Relaxed structures from a DFT study of one impact of a neutral 50 eV Ar atom on fluorinated monoclinic HfO2(-111), with 18.3 F per nm², after adding 6.1 HF per nm²; incident along the normal, on a line that passes 1.12 Å from H 2.2 Å below the top and 0.58 Å from O 2.9 Å below the top

They can include metastable forms, forms that only their symmetry keeps from distorting, and reference structures, such as a clean host or a free molecule. Many lattices were held, and may come from another functional. Learned potentials proposed many of the starting structures, and made any amorphous part.

A slab (56 F, 8 H, 36 Hf and 48 O atoms), relaxed in PBEsol with the first 45 atoms held:
148
Lattice="11.8704 0 0 -4.9449 11.0328 0 0 0 27.8" pbc="T T F"
F 9.338 1.95 2.002
F 3.736 5.632 2
F -1.868 9.308 2
F 6.496 1.331 2.55
F 0.893 5.012 2.549
F 7.156 8.689 2.55
F 2.478 2.904 2.79
F 8.741 6.584 2.793
F 3.136 10.257 2.793
F -0.059 2.375 2.91
F 6.208 6.051 2.912
F 0.603 9.726 2.913
F 7.902 3.656 3.112
F 2.297 7.333 3.113
F -3.308 11.009 3.113
F 10.588 0.273 3.436
F 4.982 3.952 3.436
F -0.624 7.63 3.437
O 4.238 0.622 3.831
Hf 9.644 2.478 3.787
O -1.368 4.301 3.831
Hf 4.039 6.155 3.787
O 4.898 7.978 3.832
Hf -1.566 9.832 3.787
Hf 6.326 0.195 4.047
Hf 0.721 3.875 4.045
Hf 6.986 7.552 4.046
Hf 3.796 2.488 4.232
Hf -1.809 6.166 4.234
Hf 4.457 9.844 4.234
F 8.348 0.873 4.5
F 2.743 4.551 4.499
F -2.862 8.229 4.501
Hf 0.484 0.349 4.714
Hf 6.749 4.027 4.713
Hf 1.143 7.705 4.713
F 1.806 2.053 4.871
O 5.873 2.157 4.941
F 8.072 5.729 4.873
O 0.267 5.835 4.941
F 2.467 9.407 4.875
O 6.533 9.512 4.942
O -0.677 2.062 5.205
O 5.588 5.74 5.205
O -0.017 9.419 5.206
O 8.496 3.205 5.445
O 2.894 6.884 5.444
O -2.709 10.571 5.454
O 3.796 2.886 6.185
O -1.8 6.571 6.187
O 4.461 10.247 6.185
O 6.612 0.172 6.514
O 1.012 3.857 6.516
O 7.279 7.533 6.52
O 0.216 0.267 6.797
O 6.484 3.939 6.797
O 0.883 7.62 6.796
Hf 5.501 1.945 7.043
Hf -0.098 5.622 7.048
Hf 6.169 9.302 7.047
O 4.205 0.398 7.241
O -1.407 4.078 7.208
O 4.863 7.754 7.209
Hf -0.283 2.3 7.335
Hf 5.982 5.974 7.324
Hf 0.372 9.651 7.332
Hf 8.534 3.476 7.474
Hf 2.93 7.153 7.47
Hf -2.689 10.855 7.485
O 9.651 1.661 7.589
O 4.046 5.343 7.593
O -1.562 9.037 7.601
Hf 8.345 0.115 7.81
Hf 2.733 3.79 7.823
Hf -2.858 7.478 7.816
O 1.763 1.835 8.087
O 8.047 5.492 8.065
O 2.432 9.172 8.077
O 7.236 1.941 8.292
O 1.639 5.631 8.309
O -3.961 9.318 8.298
O 4.402 2.735 8.613
O -1.171 6.439 8.61
O 5.063 10.091 8.616
H 5.57 10.539 9.346
O -0.231 2.832 9.36
H 4.887 3.176 9.358
O 6.044 6.466 9.359
H -0.713 6.814 9.406
O 0.438 10.101 9.394
O 8.934 3.541 9.595
O 3.353 7.273 9.592
O -2.282 10.977 9.615
F 0.139 0.264 9.734
F 6.407 3.888 9.747
O 8.535 7.432 9.848
O 7.878 0.083 9.874
O 2.302 3.754 9.882
F 0.828 7.543 9.88
Hf 1.494 1.8 10.218
Hf 7.787 5.437 10.151
Hf 2.214 9.111 10.17
Hf 7.632 2.056 10.474
Hf 2.083 5.731 10.51
Hf -3.537 9.404 10.497
F 5.66 1.511 10.613
F 6.357 8.897 10.599
F 0.137 5.17 10.72
Hf -1.272 3.613 10.903
Hf 5.009 7.327 10.867
Hf -0.647 10.959 10.862
F -2.219 5.471 10.968
F 4.004 9.154 11.167
F 3.258 1.737 11.287
O 4.073 5.547 11.297
O -1.592 9.234 11.318
O 9.572 1.874 11.355
F 1.346 0.068 11.736
F 7.688 3.803 11.7
F 6.716 6.249 11.747
F 0.358 2.557 11.759
F 2.197 7.468 11.758
F 1.191 9.929 11.812
H -1.343 8.435 11.937
H 9.748 1.234 12.08
H 4.136 5.022 12.127
F 1.948 4.878 12.449
F 8.017 8.471 12.393
F 7.268 1.249 12.475
F -0.954 7.305 12.745
F 4.631 0.359 12.905
F -1.241 4.278 12.92
F 5.345 7.744 12.881
H 1.257 5.177 13.337
F 8.595 5.756 13.327
Hf 1.518 10.95 13.828
Hf 7.161 7.267 13.898
F 3.204 10.099 13.889
F 0.611 5.483 14.197
Hf -1.431 5.983 14.205
F 0.542 9.38 14.571
F 6.22 5.813 14.663
F -2.861 7.41 14.878
H 0.032 8.305 15.041
F 6.682 8.635 15.097
F 6.422 1.08 15.295
F -0.399 7.433 15.443
F -1.741 4.919 15.734

A slab (56 F, 8 H, 36 Hf and 48 O atoms), relaxed in RPBE with the first 45 atoms held:
148
Lattice="11.8704 0 0 -4.9449 11.0328 0 0 0 27.8" pbc="T T F"
F 9.338 1.95 2.002
F 3.736 5.632 2
F -1.868 9.308 2
F 6.496 1.331 2.55
F 0.893 5.012 2.549
F 7.156 8.689 2.55
F 2.478 2.904 2.79
F 8.741 6.584 2.793
F 3.136 10.257 2.793
F -0.059 2.375 2.91
F 6.208 6.051 2.912
F 0.603 9.726 2.913
F 7.902 3.656 3.112
F 2.297 7.333 3.113
F -3.308 11.009 3.113
F 10.588 0.273 3.436
F 4.982 3.952 3.436
F -0.624 7.63 3.437
O 4.238 0.622 3.831
Hf 9.644 2.478 3.787
O -1.368 4.301 3.831
Hf 4.039 6.155 3.787
O 4.898 7.978 3.832
Hf -1.566 9.832 3.787
Hf 6.326 0.195 4.047
Hf 0.721 3.875 4.045
Hf 6.986 7.552 4.046
Hf 3.796 2.488 4.232
Hf -1.809 6.166 4.234
Hf 4.457 9.844 4.234
F 8.348 0.873 4.5
F 2.743 4.551 4.499
F -2.862 8.229 4.501
Hf 0.484 0.349 4.714
Hf 6.749 4.027 4.713
Hf 1.143 7.705 4.713
F 1.806 2.053 4.871
O 5.873 2.157 4.941
F 8.072 5.729 4.873
O 0.267 5.835 4.941
F 2.467 9.407 4.875
O 6.533 9.512 4.942
O -0.677 2.062 5.205
O 5.588 5.74 5.205
O -0.017 9.419 5.206
O 8.498 3.21 5.506
O 2.889 6.89 5.513
O -2.71 10.575 5.522
O 3.787 2.881 6.231
O -1.808 6.573 6.232
O 4.451 10.245 6.232
O 6.619 0.168 6.6
O 1.018 3.853 6.606
O 7.283 7.534 6.596
O 0.204 0.278 6.849
O 6.471 3.946 6.848
O 0.867 7.63 6.86
Hf 5.497 1.957 7.108
Hf -0.102 5.637 7.117
Hf 6.166 9.314 7.111
O 4.199 0.397 7.348
O -1.413 4.079 7.316
O 4.852 7.757 7.31
Hf -0.286 2.305 7.449
Hf 5.976 5.983 7.431
Hf 0.372 9.655 7.452
Hf 8.52 3.471 7.568
Hf 2.913 7.15 7.578
Hf -2.701 10.844 7.588
O 9.652 1.653 7.695
O 4.047 5.336 7.697
O -1.555 9.026 7.716
Hf 8.341 0.102 7.926
Hf 2.728 3.786 7.941
Hf -2.869 7.477 7.93
O 1.755 1.816 8.234
O 8.032 5.488 8.193
O 2.416 9.161 8.23
O 7.222 1.94 8.418
O 1.624 5.636 8.432
O -3.98 9.321 8.411
O 4.414 2.717 8.729
O -1.172 6.417 8.733
O 5.076 10.068 8.737
O -0.25 2.825 9.534
H 4.898 3.174 9.455
O 6.03 6.496 9.514
H -0.695 6.835 9.487
H 5.575 10.527 9.453
O 0.419 10.115 9.583
O 8.937 3.543 9.775
O 3.351 7.266 9.809
O -2.277 10.944 9.843
F 6.382 3.903 9.944
O 7.898 0.07 10.032
F 0.131 0.247 9.963
O 2.316 3.747 10.038
O -3.314 7.442 10.007
F 0.804 7.544 10.102
Hf 7.786 5.448 10.319
Hf 1.496 1.806 10.402
Hf 2.211 9.12 10.378
Hf 7.639 2.037 10.691
Hf 2.081 5.71 10.761
Hf -3.534 9.387 10.761
F 5.646 1.538 10.883
F 0.105 5.17 10.939
F 6.346 8.908 10.883
Hf -1.284 3.593 11.136
Hf 5.017 7.291 11.119
Hf -0.629 10.941 11.131
F -2.285 5.466 11.323
O 4.097 5.479 11.529
F 3.96 9.131 11.503
F 3.23 1.732 11.558
O 9.604 1.805 11.558
O -1.574 9.193 11.608
F 6.722 6.173 11.941
F 0.377 2.54 11.988
F 7.676 3.723 11.956
F 2.172 7.363 12.073
F 1.193 9.882 12.067
F -3.627 11.013 12.066
H 9.751 1.203 12.317
H 4.201 4.939 12.34
H -1.343 8.467 12.272
F 7.303 1.193 12.746
F 1.927 4.768 12.699
F 8.035 8.38 12.723
F 4.648 0.354 13.247
F 5.377 7.698 13.199
F -1.276 4.177 13.261
F -0.915 7.253 13.261
H 1.273 5.065 13.649
F 8.528 5.645 13.866
F 3.274 10.194 14.339
Hf 1.543 11.004 14.251
Hf 7.162 7.334 14.367
F 0.669 5.329 14.545
Hf -1.427 5.857 14.626
F 6.154 5.909 15.149
F 0.608 9.462 15.099
F -2.821 7.419 15.319
F 6.697 8.771 15.516
H 0.084 8.202 15.571
F 6.44 1.226 15.669
F -0.271 7.336 15.94
F -1.635 4.888 16.265

A slab after an impact (56 F, 8 H, 36 Hf and 48 O atoms), relaxed in RPBE with the first 45 atoms held:
148
Lattice="11.8704 0 0 -4.9449 11.0328 0 0 0 27.8" pbc="T T F"
F 9.338 1.95 2.002
F 3.736 5.632 2
F -1.868 9.308 2
F 6.496 1.331 2.55
F 0.893 5.012 2.549
F 7.156 8.689 2.55
F 2.478 2.904 2.79
F 8.741 6.584 2.793
F 3.136 10.257 2.793
F -0.059 2.375 2.91
F 6.208 6.051 2.912
F 0.603 9.726 2.913
F 7.902 3.656 3.112
F 2.297 7.333 3.113
F -3.308 11.009 3.113
F 10.588 0.273 3.436
F 4.982 3.952 3.436
F -0.624 7.63 3.437
O 4.238 0.622 3.831
Hf 9.644 2.478 3.787
O -1.368 4.301 3.831
Hf 4.039 6.155 3.787
O 4.898 7.978 3.832
Hf -1.566 9.832 3.787
Hf 6.326 0.195 4.047
Hf 0.721 3.875 4.045
Hf 6.986 7.552 4.046
Hf 3.796 2.488 4.232
Hf -1.809 6.166 4.234
Hf 4.457 9.844 4.234
F 8.348 0.873 4.5
F 2.743 4.551 4.499
F -2.862 8.229 4.501
Hf 0.484 0.349 4.714
Hf 6.749 4.027 4.713
Hf 1.143 7.705 4.713
F 1.806 2.053 4.871
O 5.873 2.157 4.941
F 8.072 5.729 4.873
O 0.267 5.835 4.941
F 2.467 9.407 4.875
O 6.533 9.512 4.942
O -0.677 2.062 5.205
O 5.588 5.74 5.205
O -0.017 9.419 5.206
O 8.446 3.171 5.489
O 2.905 6.926 5.512
O -2.709 10.564 5.537
O 3.786 2.853 6.235
O -1.811 6.579 6.219
O 4.452 10.269 6.242
O 7.242 7.526 6.527
O 6.61 0.144 6.587
O 1.017 3.802 6.561
O 0.868 7.631 6.844
O 0.287 0.334 6.891
O 6.444 3.932 6.85
Hf 5.503 1.924 7.084
O -1.5 4.048 7.13
Hf -0.137 5.566 7.11
Hf 6.158 9.317 7.111
Hf 5.942 5.987 7.373
O 4.859 7.787 7.412
O 4.202 0.374 7.45
Hf -0.371 2.304 7.488
O 3.993 5.387 7.537
Hf 0.37 9.623 7.452
Hf 8.465 3.498 7.576
Hf 2.879 7.187 7.592
O -1.568 8.968 7.608
Hf -2.712 10.731 7.656
O 9.605 1.69 7.776
Hf 8.335 0.084 7.946
Hf 2.724 3.894 7.863
Hf -2.89 7.434 7.87
O 7.951 5.532 8.119
O 2.446 9.191 8.256
O 7.157 1.898 8.431
O 1.578 5.654 8.374
O -4.038 9.216 8.393
O 2.204 1.767 8.484
H 3.19 1.778 8.705
O 4.531 2.87 8.681
O -1.257 6.331 8.666
O 5.135 10.149 8.748
O 0.09 3.402 9.164
H 5.65 10.681 9.4
F 0.048 0.928 9.509
H 4.774 3.093 9.602
O 5.869 6.132 9.558
H -1.029 6.407 9.62
O 0.415 10.046 9.581
O 8.614 3.619 9.709
O 3.291 7.197 9.837
F 0.798 7.579 9.752
O -2.29 10.466 9.848
O 2.611 3.97 9.947
O -3.252 7.265 10.038
O 7.965 0.077 10.096
Hf 7.715 5.436 10.276
Hf 2.146 9.073 10.422
Hf 1.242 2.455 10.508
Hf 7.609 2.001 10.645
F 5.568 1.416 10.718
Hf 1.75 5.732 10.682
F 6.33 8.617 10.76
Hf -3.491 9.167 10.923
F 6.445 3.727 10.972
Hf -0.713 10.85 11.072
F -0.479 5.823 11.15
Hf 4.909 7.106 11.189
F 2.974 1.553 11.319
F 3.899 8.969 11.564
O 0.977 4.096 11.828
F -0.311 2.077 11.91
F 9.225 2.524 11.918
F 9.08 5.145 11.917
O 3.579 5.682 11.93
F 1.68 7.479 11.939
O -1.607 9.2 11.911
F -4.161 10.733 11.89
F 6.62 6.068 11.958
F 1.163 10.027 12.067
Hf -1.062 3.996 12.162
F 7.137 1.472 12.726
H -1.395 8.67 12.757
H 3.412 5.495 12.888
F 7.971 8.256 12.873
F 4.519 0.556 13.16
F 5.33 7.623 13.294
F -1.109 4.162 14.041
F -1.047 7.841 13.993
Hf 6.264 0.423 14.277
F 2.392 5.338 14.542
F 2.771 10.251 14.508
F 8.592 6.255 14.675
Hf 6.919 7.857 14.672
H 1.57 5.595 14.977
F 6.171 9.505 15.244
F 6.481 1.877 15.472
F 0.118 10.417 15.559
F 0.045 6.003 15.701
Hf -1.663 6.976 15.746
F -3.236 8.501 15.721
F 6.095 6.613 15.855
H -0.3 9.457 16.193
F -0.672 8.59 16.728
F -2.302 6.171 17.364
